Computed values

Formula	Symmetry	Case	Method	Remark	Result
hydroxylated monoclinic ZrO2(-111), with 2.3 terminal OH, 2.3 bridging OH and 2.3 H2O per nm²	-	etch step *Zr + *OH + HBr(g) → *Zr-Br + H2O(g) (HBr turning OH into H2O), 1.33 nm² cell	r2SCAN+rVV10	not checked against measurements	reaction energy (from the separated reactants to the separated products) -0.53 eV; reaction energy (from the separated reactants to the adsorbed products, before desorption) -1.72 eV; desorption energy of the gaseous product 1.19 eV
Mo(110), with half a layer of O in threefold hollows (2×1)	-	surface Mo atom (bonded to H, O and 10 Mo; 1.2 Å below the adsorbate-free surface's top heavy atom) beside reacted B2H6 (split into B2H5 (on Mo and O) and H (on Mo)), coverage 0.89 per nm²	r2SCAN on r2SCAN+rVV10 geometries	other products may be lower	Bader charge of Mo (ground state) 0.36 e; Bader charge of Mo (with the core hole, counting its charge) -0.09 e
Al(Me-amd)(CH3)* → Al(Me-amd)* + CH3* on the Al/Ni-terminated NiAl(110) surface	-	Me-amd: N,N'-dimethylacetamidinate	harmonic transition-state theory on optB88-vdW//rev-vdW-DF2	the same calculation in rev-vdW-DF2 missed its lab check on barriers	log10 of the forward rate constant in s⁻¹ (200 °C) 3.6; log10 of the forward rate constant in s⁻¹ (300 °C) 5.2; log10 of the forward rate constant in s⁻¹ (400 °C) 6.4; log10 of the backward rate constant in s⁻¹ (300 °C, per site at unit coverages) 11.0
gas-phase reaction InMe2(NiPr2) → InHMe2 + iPrN=CMe2	-	-	CCSD(T)//PBE0-D3(BJ)	not checked against measurements	activation enthalpy at 298 K (one step) 121.1 kJ/mol
Hg on Pd's site in amorphous Pd78Cu6Si16	-	mean over sites	PBEsol on r2SCAN geometries	the same calculation in r2SCAN missed its lab check; a learned potential made the glass; only 2 sites gave a value; sites were chosen for an easy hop of the host's atom	activation energy of the vacancy hop relative to Pd's own (barrier difference less binding) -0.32 eV
one Co atom on free-standing graphene with a divacancy whose 4 rim atoms each carry one H	-	-	HSE06+rVV10 on r2SCAN+rVV10 geometries	not checked against measurements; a trap on the path costs more to leave; assumes that the spin changes freely	barrier to pass through the sheet from where it lands 1.36 eV
a free-standing (11-20) film of 6 cation layers cut from α (corundum, R-3c) Al2O3	-	indexed on a 4.8 × 4.8 × 13.0 Å cell, with 2 H2O taken up on each face per 36 Å² cell	r2SCAN+rVV10	not checked against measurements; sensitive to the arrangement of H; the k-mesh can miss a band edge	ionisation energy (mean of both faces) 6.31 eV; electron affinity (mean of both faces) 0.94 eV; calculated band gap (counting any surface states) 5.37 eV
Ir/1H-MoTe2 free-standing monolayer with one Te2 double vacancy, both Te atoms of a column removed (one Ir atom)	-	where it lands, in a periodic sheet of 61 atoms	r2SCAN+rVV10	-	highest filled level relative to the vacuum (on the atom's side) -4.94 eV; lowest empty level relative to the vacuum (on the atom's side) -4.38 eV
gas-phase dissociation GeMe2(iPr)⁺ → GeMe(iPr)⁺ + CH3	-	-	ωB97M-V//ωB97X-D3(BJ)	not checked against measurements	dissociation energy at 0 K 3.46 eV
iridium (Ir)	Fm-3m, No. 225	under a constant hydrostatic pressure of 4 GPa, in tension along [100], other stresses relaxed, stress and strain counted from the hydrostatic state	r2SCAN	past the first instability in r2SCAN	shortest Ir-Ir distance (among the unstrained crystal's neighbours, at the highest stress) 2.57 Å; longest Ir-Ir distance (among the unstrained crystal's neighbours, at the highest stress) 3.00 Å
Ge(100)-(2×1), with one SH and one H on each dimer, and every SH on the same side of the row	-	surface Ge atom (bonded to H and 3 Ge; 2.1 Å below the surface's top heavy atom; one of 4 alike)	PBEsol ΔSCF on r2SCAN+rVV10 geometries	its lab check passed, but had no case like this; a 3p hole stands in for the 3d one	core-level Ge 3d5/2 binding energy (from the vacuum level, calibrated to one measured line) 34.26 eV; core-level Ge 3d5/2 binding-energy shift (relative to the substrate's own line) 0.08 eV
cubic rocksalt (B1) AlN with zinc and vanadium substituting 33.3% and 16.7% of the cations, respectively	-	stress-free, one quasi-random Al24Zn16V8N48 cell	r2SCAN	not checked against measurements	lattice constant a 4.168 Å
Sn_Zn with added H near the a-Al2O3/a-InGaZn4O7 interface	-	0.3 Å into the amorphous InGaZn4O7 from interface 1	HISS	one site in one model; shallow levels aren't counted; its depth differs with its charge	stable charge with the Fermi level at the VBM of amorphous InGaZn4O7 3 e; stable charge with the Fermi level at the CBM of amorphous InGaZn4O7 1 e
In in place of one Ru atom 1.3 Å below the Al-terminated RuAl(100) surface	-	-	RPBE on rescaled rev-vdW-DF2 geometries	the same calculation in rev-vdW-DF2 missed its lab check on pure metals	substitution energy (In taken from gaseous InH3 minus 3/2 H2, Ru returned to solid Ru) 0.66 eV; segregation energy (from the like site 4.3 Å deep, negative if this site is favored) 1.15 eV
clean Cu(111) surface	-	reaction Ru(tmm)(CO)3 → Ru(CO)3* + tmm* (Ru(tmm)(CO)3 = tricarbonyl(trimethylenemethane)ruthenium) at a full inhibitor layer of benzenethiol (bound by PhSH → C6H5S* + ½ H2; 5.4 per nm²), less one molecule per cell,, 1.48 nm² cell	optB88-vdW//r2SCAN+rVV10	not checked against measurements; a lower path may exist; includes a rearrangement of the surface; the inhibitors move aside, over an unknown barrier; the top may be a constrained point on the way into the layer	transition-state energy (relative to the separated reactants) 3.94 eV; shift of the transition-state energy by the inhibitor (inhibited less uninhibited surface, each at its best site) 4.04 eV
clean Ru(0001) surface	-	reaction Hhfac → hfac* + H* (by O-H scission; Hhfac = hexafluoroacetylacetone (enol)), 1.01 nm² cell	rev-vdW-DF2//r2SCAN+rVV10	not checked against measurements	reaction energy (from the separated reactants to the adsorbed products, with the surface annealed) -2.55 eV
gaseous Si(OMe)3(OCH2CF3)	-	name: trimethoxy(2,2,2-trifluoroethoxy)silane	ωB97M-V//ωB97X-D3(BJ)	-	change in the cation's energy on relaxing from the neutral's geometry -0.86 eV
P42/nmc HfO2 containing 6.25 cation% La, 3.12 cation% Si and compensating vacancies on 1.56% of O sites	-	stress-free, one quasi-random Hf29La2SiO63 cell	r2SCAN+rVV10	the tetragonal cell is distorted, and is tetragonal only on average	density 10.024 g/cm³
methyl-terminated amorphous SiO2 with residual OH (2.8 Si-CH3 and 1.4 OH per nm²), a model of SiOCH	-	reaction Ru(tmm)(CO)3 → Ru(tmm)(CO)2* + CO (Ru(tmm)(CO)3 = tricarbonyl(trimethylenemethane)ruthenium) at a full inhibitor layer of acetic acid (bound by AcOH + OH* → C2H3O2* + H2O; 0.7 per nm²), 1.45 nm² cell, gas at 10 Pa	transition-state theory on r2SCAN+rVV10	not checked against measurements; an unconfirmed saddle; one patch of a glass that a learned potential made; the slab may have a lower form; with estimated vibrations	log10 of the net rate per site in s⁻¹, ignoring competing reactions (150 °C) -15.8; log10 of the net rate per site in s⁻¹, ignoring competing reactions (250 °C) -12.9; log10 of the net rate per site in s⁻¹, ignoring competing reactions (350 °C) -10.9
Ti on free-standing 1L h-BN with a V_B under +4% biaxial strain (tensile)	-	-	r2SCAN+rVV10	this method missed its lab check	binding energy (at its deepest site, against the free atom, positive if bound) 11.81 eV; energy relative to the free atom (at the transition state for passing through) -11.22 eV; energy relative to bulk Ti (at its deepest site) -6.93 eV; energy relative to bulk Ti (at the transition state for passing through) -6.35 eV; energy relative to an adatom on the pristine sheet (at its deepest site) -10.76 eV; energy relative to an adatom on the pristine sheet (at the transition state for passing through) -10.17 eV
Ta2Si	I4/mcm	-	r2SCAN + Boltzmann transport	this method missed its lab check	electron mean free path at 295 K, as ρλ over the phonon-limited resistivity (along a) 4.22 nm; electron mean free path at 295 K, as ρλ over the phonon-limited resistivity (along c) 5.11 nm; current-weighted electron mean free path at 295 K (along a) 4.75 nm; current-weighted electron mean free path at 295 K (along c) 5.81 nm
low-density a-InGaZnO4 (ρ = 5.53 g/cm³)	-	In atom (bonded to 4 O; 3.80 Å from the defect) at interstitial H (charge +1; as a hydroxyl; nearest metals Ga at 2.4 Å, Ga at 2.5 Å, In at 2.7 Å, Ga at 2.8 Å and In at 3.5 Å)	r2SCAN	such values missed their lab check, which had only other elements; a learned potential made the glass	quadrupole coupling C_Q of ¹¹⁵In 140 MHz; field-gradient asymmetry η 0.51
single Ru adatom on Ta(110) with Pd in a quarter of its top layer	-	-	transition-state theory on RPBE with r2SCAN+rVV10's prefactor	not checked against measurements; the added element's arrangement is assumed; the prefactor is assumed, and may be tenfold off	rate per path of exchange with a surface atom (25 °C) 1.9e-05 s⁻¹; rate per path of exchange with a surface atom (100 °C) 0.051 s⁻¹; rate per path of exchange with a surface atom (250 °C) 420 s⁻¹; rate per path of exchange with a surface atom (400 °C) 63000 s⁻¹
nitrogen substituting for oxygen in amorphous indium gallium zinc oxide (In:Ga:Zn = 5:1:3)	-	Fermi level at the conduction band minimum, against ½N2 and ½O2	HSE06	a learned potential made the glass; not checked against measurements, and a related check on crystals missed; a single hole may be bound too weakly	standard deviation over sites of the formation energy (charge 0) 0.25 eV